DFT results

* free-standing (100) slab of tetragonal (P42/nmc) Hf₀.₅Zr₀.₅O₂ with 8 cation layers, indexed using lattice parameters 3.6, 3.6 and 5.2 Å, alternating planes of hafnium and zirconium, uptake of 5 H₂O per 37 Å² cell on each face: PBEsol on r2SCAN+rVV10 geometries (remark: not checked against measurements; it may have no barrier to the lower form; some molecules are loosely bound and turn easily; sensitive to the arrangement of H; only metastable) magnitude of the difference between its faces' vacuum levels 0.02 eV
* unsupported (101̄0) film of hexagonal (P-3m1) La₂O₃, 4 cation layers thick, 3.9 × 3.9 × 6.1 Å cell setting, 2×1 lateral supercell, uptake of 2 HF per 48 Å² of each surface: HSE06 on r2SCAN+rVV10 geometries (remark: not checked against measurements; sensitive to the arrangement of H) magnitude of the difference between its faces' vacuum levels 0.01 eV
* (100) slab in vacuum with 6 cation layers cleaved from bulk α-PbO₂-type GeO₂ (space group Pbcn), indexed in a 4.3 × 5.3 × 4.8 Å basis, double-sided HF adsorption, 1 per side per 25 Å² cell: LDA on r2SCAN+rVV10 geometries (remark: not checked against measurements; sensitive to the arrangement of H) magnitude of the difference between its faces' vacuum levels 0.00 eV
* free-standing (210) slab of antipolar orthorhombic (Pbca) HfO₂ with 3 cation layers, bare slab, Miller indices for a 10.0 × 5.2 × 5.0 Å cell: r2SCAN+rVV10 (remark: not checked against measurements; it may have no barrier to the lower form; only metastable) magnitude of the difference between its faces' vacuum levels 0.27 eV